BEEF-vdW on rev-vdW-DF2 geometries run on bare Cu(111), ordered monolayer of the sulfonic acid C4H10O3S (R-SO3H → RSO3* + ½ H2, R = butyl) (remark: this kind of calculation missed its lab check) finished: packing density with the lowest energy per molecule (out of 3.64, 4.55 and 5.21) = 4.55 molecules/nm²
r2SCAN+rVV10 on rev-vdW-DF2 geometries run on bare monoclinic HfO2(001), ordered monolayer of the thiol C4H10S (R-SH → RS* + H*, R = butyl, H* on a surface anion) (remark: this kind of calculation missed its lab check) finished: packing density with the lowest energy per molecule (out of 2.53 and 3.79) = 2.53 molecules/nm²